{"compound": "a shorted capacitor of polar (Pca21) Hf0.5Zr0.5O2 (001) between W(110) electrodes", "system": "8 cation planes thick, ordered alloy, bcc W strained to fit the film, abrupt single-domain model, polarization counted from cubic fluorite, with 1/2 H added for each outermost cation at its top interface, polarized toward the top interface", "method": "RPBE on r²SCAN+rVV10 geometries", "remark": "not checked against measurements", "top-contact Schottky barrier for electrons minus that of the stoichiometric contact [eV]": -0.13}